Calculated properties

We ran r2SCAN, with independent particles on HoFe2Ge2 in I4/mmm and found that its thin-film extinction coefficient (k) at λ = 365 nm is 1.89 and its film n at 365 nm is 2.63.

When SrIrIn2 in Cmcm, no. 63 is calculated with r2SCAN+rVV10, the plasma frequency anisotropy ωp,mid/ωp,max along the principal axes is 0.97, the solar-weighted absorptance of a planar surface is 43 %, the light transmittance τv of a layer of thickness 10 nm under daylight illumination is 35 %, the negative of the ratio of the real to the imaginary part of the permittivity at 633 nm is 0.32, the reflectance at 633 nm is 55 % and the polarization contrast in reflectance at 633 nm is 25 points.

When the (410) CaFe2O4-type strontium indium oxide surface is calculated with r2SCAN, the specific surface energy is 1.3 J/m^2.

When Pr10Sb3Te3 in P-62m, no. 189 is calculated with r2SCAN+rVV10, the ΔEf is -1.2 eV/atom.

We ran HSE06 on InSe3 in P1 and found that its calculated min. direct gap is 1.55 eV.

We ran a fit to the RPA's screening (on r2SCAN's bands) on Ca2Ti3O8 in C2/m, no. 12 and found that its range-separation parameter μ is 1.40 Å⁻¹.

We ran linear response in PBEsol on LaRhPdGe2 in P4/nmm and found that its λe-ph is 0.76.

When Sc4ZrN4 in I4/m is calculated with linear response in r2SCAN, the λe-ph is 0.28.

We ran r2SCAN on InSnTe2 in R-3m, no. 166 and found that its line resistivity at 8 nm linewidth and 300 K (square cross-section, r2SCAN) is 74.9 micro-ohm cm.

We ran r2SCAN+DMFT at 600 K with a fixed double counting on MnCo2Ga4 in P4/mmm, no. 123 and found that its DMFT luminous transmittance of a 10 nm thick metallic film is 30 %, its PM-phase bandgap Eg in the DMFT calculation of optical spectra is 0.0 eV, its DMFT optical conductivity integrated up to 0.5 eV, normalized to the band-structure value is 82 %, its optical absorption coefficient α at λ = 5000 nm (DMFT) is 24.1 per μm, its DMFT-calculated reflectivity R at λ = 5000 nm is 81 % and its DMFT solar absorptance of a flat surface is 46.4 %.

We ran r2SCAN on BaNi2Cu3 in P6/mmm, no. 191 and found that its G-modulus is 39 GPa and its Young's modulus is 104 GPa.

We ran r2SCAN on perovskite CaTcO3 and found that its bulk modulus B is 190 GPa.

When NbRh2 in Cmmm is calculated with r2SCAN, the ΔEf is -0.6 eV/atom.

When In2GeTe in I-42d, no. 122 is calculated with HSE06, the net spin moment is 0.0 μB per atom.

We ran r2SCAN+rVV10 on I-Cu2MoS4 in I-42m and found that its ΔEf is -0.5 eV/atom.

When Ba2InGaO5 in Imma, no. 74 is calculated with r2SCAN, the high-frequency dielectric constant ε∞ (r2SCAN) is 3.96.

When painite (CaAl9ZrO15(BO3)) is calculated with r2SCAN, the G-modulus is 130 GPa and the Young's modulus is 326 GPa.

We ran optB86b-vdW on ThHg2 in P63/mmc and found that its theoretical density is 13.76 g/cm³, its energy above the convex hull of competing phases is -22 meV/atom and its density of states at the Fermi level is 0.57 per eV per atom.

We ran Boltzmann equation in r2SCAN, with Sr's mass set to 124.9 on melilite-type distrontium magnesium disilicate (temperature: 300, mass of: Sr, mass: 124.9) and found that its κl,avg (300 K, BTE, r2SCAN, mass of one element modified) is 2.55 W/m·K, its phonon thermal conductivity κph in the highest-κ direction at 300 K, from the Boltzmann equation with r2SCAN and a modified mass for one element is 2.86 W/m·K, its lowest directional κL at 300 K (r2SCAN, phonon BTE, mass of one element altered) is 1.93 W/m·K, its lattice thermal conductivity anisotropy κ_max/κ_min at 300 K with one element's mass changed (BTE, r2SCAN) is 1.48, its isotopically pure average lattice thermal conductivity at 300 K (r2SCAN, BTE, one element's mass changed) is 2.57 W/m·K and its mean phonon Γ/ω at 300 K (r2SCAN BTE, atomic mass of one species altered) is 3.08 %.

We ran strained cells' stresses (r2SCAN) on spinel AgIn5S8 and found that its longitudinal elastic modulus (AMSET input) is 103 GPa.

When Mg2In2Se5 in P-3m1, no. 164 is calculated with HSE06, the calculated min. direct gap is 1.42 eV.

We ran r2SCAN on Ti4C3N in R-3m, no. 166 and found that its calculated bandgap is 0.0 eV.

When Zr8C4O3 in C2/m, no. 12 is calculated with r2SCAN, the electrical resistivity due to phonon scattering at 300 K along the least resistive direction is 39.29 micro-ohm cm.

We ran Ziman's formula (on r2SCAN's electron-phonon coupling, with PBEsol's spin-orbit correction) on Rh6Sn3B2Bi2 in P-62m, no. 189 and found that its r2SCAN phonon-limited temperature coefficient of resistivity α at 300 K with any correction for spin-orbit coupling is 0.363 % per K.